Computed values

Task: estimate the r2SCAN+D3(BJ)-ATM result for tetragonal Cs5AuI4 (space group I4/mmm) (remark: without LO-TO splitting).
Answer: highest Γ-point phonon frequency 78 cm^-1

Q: What does B1WC give for chalcopyrite silver aluminum selenide (space group I-42d) (uniaxially strained by +2% along [001]) (remark: without LO-TO splitting)?
A: The highest Γ-point phonon frequency is 365 cm^-1.

Task: estimate the r2SCAN meta-GGA result for CsIrSe2 (space group P-3m1) (on the lattice of CsIrS2) (remark: without LO-TO splitting).
Answer: highest Γ-point phonon frequency 243 cm^-1

Task: estimate the DFT (PBEsol) result for cubic ScPtCuIn (space group F-43m) (remark: without LO-TO splitting).
Answer: highest Γ-point phonon frequency 227 cm^-1